Computed values

With AM05, we obtain for the orthorhombic AlIn2Sc2N5(010) surface [#44] (film 9.1 angstroms in thickness) an electron affinity of 2.65 eV.
Calculations on Ir substituting for Ru in RuNiAl2 [P4/mmm] (1 in 8) with PBE yield an a of 3.003 angstrom, a unit cell dimension c of 5.722 angstrom, a mean dopant–neighbour distance over the 14 closest atoms of 2.738 angstrom and a relative change in mean atomic volume of 0.011 %.
Calculations on In substituting for Al (site 1 of 2) in Ni4GaAl3 [P4/mmm] (8.33% In) with PBE yield a near-Fermi-level density of states (DOS, window half-width ≈ 0.4 eV) of 0.441 states/eV per atom.
With PBE, we obtain for the (001) surface of AuO2 [I41/amd] (11.8 Å film) a near-Fermi-level density of states (DOS, window half-width ≈ 0.2 eV) of 0.887 states/eV per atom.
With PET-MAD-S 1.6 (machine-learned potential), we obtain for LiSbTe2 [P-3m1] an elastic constant C44 of 18.46 GPa, a Hill-averaged Poisson ratio of 0.259, a speed of sound (longitudinal, polycrystalline) of 3.053 km s⁻¹, a shear sound speed (polycrystalline) of 1.741 km s⁻¹ and a Debye temperature ΘD from the average sound velocity of 188.9 K.
With HSE06, we obtain for the trigonal ZnHgSSe(11-20) surface [#156] (film 10.1 angstroms in thickness) an electron affinity of 4.11 eV.
With r2SCAN+rVV10, we obtain for Ba5SrGaBiO2 [Pmm2] (remark: doubtful: the cell and its end members may not have kept one structure) a ΔE_mix vs. P4/mmm Ba6GaBiO2 and P4/mmm Sr6GaBiO2 of 9.202 meV per atom.
Calculations on the trigonal Ti2HfN3(10-10) surface [#164] (film 10.6 angstroms in thickness) with LDA yield an electron work function of 3.87 eV.
With r2SCAN+rVV10, we obtain for the C40 TaSi2(0001) surface (film 8.7 angstroms in thickness) (remark: doubtful: it includes the strain energy of another functional's geometry) a surface energy γ of 2.74 J m-2.
With PBEsol, we obtain for CsCl-type FeCo (remark: doubtful) a near-Fermi-level density of states (DOS, window half-width ≈ 0.4 eV) of 0.742 states/eV per atom and a spin polarization near the Fermi level of -56.12 %.
As measured, MgF2 (P42/mnm) has a static permittivity of 5.5. With r2SCAN, we obtain for rutile MgF2 [#136] a total (electronic + ionic) dielectric constant of 5.1.
Calculations on orthorhombic Au2SiP2 [#63] with PBEsol yield a near-Fermi-level density of states (DOS, window half-width ≈ 0.4 eV) of 0.319 states/eV per atom.